Calculated properties

CdHg2ZnS4 in Cm by PBE -> shortest distance from S to its first shell of neighbours 2.357 Å, longest distance from S to its first shell of neighbours 2.618 Å
HfPtS4 in #10 by PBE+D3(BJ) -> shortest distance from S to its first shell of neighbours 2.415 Å, longest distance from S to its first shell of neighbours 2.536 Å
ordered GeS0.4Se0.6 in #12 by r2SCAN -> shortest distance from S to its first shell of neighbours 2.698 Å, longest distance from S to its first shell of neighbours 2.750 Å
paraelectric SnPS3 by PBE -> shortest distance from S to its first shell of neighbours 2.030 Å, longest distance from S to its first shell of neighbours 2.054 Å
β-P4S5 by r2SCAN+D3(BJ) -> shortest distance from S to its first shell of neighbours 2.101 Å, longest distance from S to its first shell of neighbours 2.129 Å
HgZn3S3Te in Cm by PBEsol -> shortest distance from S to its first shell of neighbours 2.350 Å, longest distance from S to its first shell of neighbours 2.540 Å
Pt3S2Se4 in Cm by LDA -> shortest distance from S to its first shell of neighbours 2.393 Å, longest distance from S to its first shell of neighbours 2.408 Å
ordered PbS0.875Se0.125 in #10 by r2SCAN -> shortest distance from S to its first shell of neighbours 2.978 Å, longest distance from S to its first shell of neighbours 3.012 Å
LiCo2S2O2 in #8 by PBEsol -> shortest distance from S to its first shell of neighbours 2.170 Å, longest distance from S to its first shell of neighbours 2.399 Å
SnSSe in #12 by PBE+D3(BJ) -> shortest distance from S to its first shell of neighbours 2.597 Å, longest distance from S to its first shell of neighbours 2.613 Å
lanarkite (Pb2SO5) by r2SCAN -> shortest distance from S to its first shell of neighbours 1.478 Å, longest distance from S to its first shell of neighbours 1.485 Å
ordered PbSn2S0.5Se2.5 in #8 by r2SCAN -> shortest distance from S to its first shell of neighbours 2.698 Å, longest distance from S to its first shell of neighbours 3.225 Å
FeZnSSe in #8 by PBE -> shortest distance from S to its first shell of neighbours 2.302 Å, longest distance from S to its first shell of neighbours 2.365 Å
ordered PbS0.25Se0.25Te0.5 in #25, +1.6% biaxial strain parallel to (001) by PBE (remark: doubtful) -> shortest distance from S to its first shell of neighbours 2.986 Å
ordered Sn0.5Ge0.5S0.25Se0.75 in #6 by rev-vdW-DF2 -> shortest distance from S to its first shell of neighbours 2.426 Å, longest distance from S to its first shell of neighbours 2.531 Å
TaMo2ReS8 in #10 by r2SCAN+D3(BJ) -> shortest distance from S to its first shell of neighbours 2.401 Å, longest distance from S to its first shell of neighbours 2.443 Å
TiSn3S6Se2 in #8 by PBEsol -> shortest distance from S to its first shell of neighbours 2.351 Å, longest distance from S to its first shell of neighbours 2.631 Å
ordered SnS0.5Se1.5 in #6 by PBE+D3(BJ) -> shortest distance from S to its first shell of neighbours 2.611 Å, longest distance from S to its first shell of neighbours 2.617 Å
BiSbSTe2 in Cm by PBE+D3(BJ) -> shortest distance from S to its first shell of neighbours 2.701 Å, longest distance from S to its first shell of neighbours 3.050 Å
CuGaSTe in #160, -2% [0001] uniaxial strain by PBEsol (remark: doubtful) -> shortest distance from S to its first shell of neighbours 2.201 Å
CdZnNb2S7 in #5 by PBEsol -> shortest distance from S to its first shell of neighbours 2.199 Å, longest distance from S to its first shell of neighbours 2.594 Å
ordered MoS0.5SeTe0.5 in #6 by r2SCAN+D3(BJ) -> shortest distance from S to its first shell of neighbours 2.417 Å, longest distance from S to its first shell of neighbours 2.429 Å
Pb2MnS3 in #12 by PBEsol -> shortest distance from S to its first shell of neighbours 2.600 Å, longest distance from S to its first shell of neighbours 2.949 Å
Mg5ZnS6 in #12 by r2SCAN -> shortest distance from S to its first shell of neighbours 2.555 Å, longest distance from S to its first shell of neighbours 2.611 Å